{"compound": "potassium cadmium trichloride (KCdCl3)", "space_group": "Pnma", "system": "gap: G0W0", "method": "the Bethe-Salpeter equation (on r2SCAN's bands, from G0W0's gap)", "calculated excitation energy of the lowest bright exciton (using the G0W0 quasiparticle gap) [eV]": 5.73}
{"compound": "K2TiTeO6", "space_group": "Fm-3m", "method": "r2SCAN, without spin-orbit coupling, over all directions", "me* [m₀]": 0.45}
{"compound": "Bi2GeTeO8", "space_group": "P-1", "method": "r2SCAN+rVV10", "enthalpy of formation [eV per atom]": -1.46}
{"compound": "FeNi2Pt(111) surface", "space_group": "P4/mmm", "method": "r2SCAN meta-GGA", "surface energy γ [J/m2]": 2.04}
{"compound": "CdI2-type magnesium chloride", "method": "HSE06+D3", "calculated Eg (direct) [eV]": 7.03, "mass per unit volume [g/cm³]": 2.46, "formation energy with respect to competing phases [meV per atom]": -1395, "experimental value": "MgCl2 (R-3m): band gap = 9.2 eV; MgCl2 (rhombohedral, R-3m): density = 2.32 g/cm³"}
{"compound": "Ca3YO4", "space_group": "I4/mmm", "method": "r2SCAN meta-GGA", "G [GPa]": 87, "modulus of elasticity in tension [GPa]": 214}
{"compound": "Ni2In-type MnCoSi", "space_group": "P63/mmc", "method": "r2SCAN meta-GGA", "highest Γ-point phonon frequency without LO–TO splitting [cm^-1]": 410, "bulk modulus B under hydrostatic conditions [GPa]": 166}
{"compound": "Si3C2S2", "space_group": "P-4m2", "method": "r2SCAN+D4", "G [GPa]": 45, "modulus of elasticity in tension [GPa]": 109}
{"compound": "Sr4Bi3I", "space_group": "Im-3m", "method": "r2SCAN+rVV10", "bulk elastic modulus [GPa]": 35}
{"compound": "Cu2In2Se3S", "space_group": "C2", "method": "DD-RSH-CAM with spin-orbit coupling", "calculated Eg^dir − Eg (DD-RSH-CAM) [eV]": 0.00}
{"compound": "RhAl3", "space_group": "Cmcm", "method": "r2SCAN meta-GGA", "volume per atom [Å³ per atom]": 14.8}
{"compound": "Si20BC18N(201) surface", "space_group": "Pmm2", "method": "r2SCAN meta-GGA", "remark": "may be polar", "surface energy γ [J/m2]": 3.77}
{"compound": "NbPTe(001) surface", "space_group": "Immm", "method": "r2SCAN+rVV10", "remark": "perhaps lowered by a distortion", "surface energy γ [J/m2]": 0.57}
{"compound": "Si4C4O", "space_group": "P-3m1", "system": "(10-10) surface", "method": "r2SCAN meta-GGA", "IP [eV]": 4.71}
{"compound": "cobalt oxyhydroxide (CoO(OH))", "space_group": "Pnma", "system": "(100)-oriented surface, spin-unpolarized", "method": "r2SCAN+rVV10", "surface energy γ [J/m2]": 0.79}
{"compound": "Li3Zr2TiRh3Sn2Ge", "space_group": "Imm2", "method": "DD-r2SCANH with spin-orbit coupling", "calculated band gap [eV]": 1.73}
{"compound": "CaDy2Ta2WN6(010) surface", "space_group": "C2221", "method": "r2SCAN meta-GGA", "workfunction [eV]": 3.03}
{"compound": "Sc3SiSe2", "space_group": "Immm", "method": "GGA-PBEsol", "bulk elastic modulus [GPa]": 87}
{"compound": "CsTlNi2Cr3O12", "space_group": "P213", "method": "r2SCAN+U", "volume per atom [Å³ per atom]": 14.6}
{"compound": "wurtzite AlN", "space_group": "P63mc", "system": "(10-10) surface", "method": "r2SCAN+rVV10", "IP [eV]": 5.83, "experimental value": "AlN (P63mc): ionisation energy = 9.5 eV (air-exposed epitaxial film, unchanged after sputter and anneal, synchrotron ARUPS)"}
{"compound": "BaNiF6", "space_group": "R-3m", "method": "r2SCAN meta-GGA", "enthalpy of formation [eV per atom]": -2.78}
{"compound": "PtSiS", "space_group": "P213", "system": "temperature: 300", "method": "Boltzmann equation in PET-MAD, on a structure that the potential relaxed and DFT didn't", "mean LTC at 300 K (phonon Boltzmann equation, machine-learned force field) [W/(m K)]": 41.11, "MLIP-BTE lattice thermal conductivity κL in the best-conducting direction at 300 K [W/(m K)]": 41.11, "Boltzmann-transport lattice thermal conductivity κl along the poorest-conducting direction at 300 K from a machine-learned force field [W/(m K)]": 41.11, "anisotropy factor κ_lat(max)/κ_lat(min) at T = 300 K from the BTE with MLIP force constants": 1.00, "MLIP-BTE average κ_lat at 300 K with no isotope scattering [W/(m K)]": 42.26, "average phonon linewidth as a percentage of frequency at 300 K from a BTE calculation with a machine learning potential (MLP) [%]": 0.24}
{"compound": "Cu7TlS", "space_group": "P4/nmm", "method": "r2SCAN+rVV10", "enthalpy of formation [eV per atom]": -0.09}
{"compound": "Rb6Cr7Te10", "space_group": "Amm2", "system": "temperature: 300", "method": "Boltzmann equation in r2SCAN", "mean fractional phonon linewidth ⟨Γ/ω⟩ at T = 300 K from r²SCAN [%]": 5.1, "proportion of the phonon thermal conductivity due to interband tunnelling at 300 K in r2SCAN [%]": 33}
{"compound": "bismuth selenide (Bi2Se3)", "space_group": "R-3m", "method": "HSE06 with spin-orbit coupling", "E_inv (HSE06, negative for inverted bands) [eV]": -0.26, "bandgap calculated using HSE06 with SOC [eV]": 0.26, "HSE06 topologically non-trivial gap [eV]": 0.26}
{"compound": "Sc2WC3", "space_group": "P3112", "method": "r2SCAN meta-GGA", "volume per atom [Å³ per atom]": 11.4}
{"compound": "ZrNb2C3", "space_group": "P-3m1", "method": "r2SCAN meta-GGA", "enthalpy of formation [eV per atom]": -0.75}
{"compound": "cadmium diarsenide (CdAs2)", "space_group": "I4122", "method": "r2SCAN+rVV10", "enthalpy of formation [eV per atom]": -0.13, "experimental value": "formation enthalpy = -17.5 kJ/mol (tetragonal, 298 K)"}
{"compound": "Ca2MgPd2(013) surface", "space_group": "Immm", "method": "r2SCAN meta-GGA", "surface energy γ [J/m2]": 0.85}
{"compound": "CdI", "space_group": "R3m", "method": "r2SCAN+rVV10", "net magnetic moment μ [μB per atom]": 0.00}
{"compound": "NbMo2Ga", "space_group": "Fm-3m", "method": "r2SCAN meta-GGA", "enthalpy of formation [eV per atom]": 0.03}
{"compound": "Be3P2Se2", "space_group": "I41/amd", "method": "r2SCAN+rVV10", "mass per unit volume [g/cm³]": 3.56, "formation energy with respect to competing phases [meV per atom]": 38, "cohesive energy (E_coh) [eV per atom]": 4.12}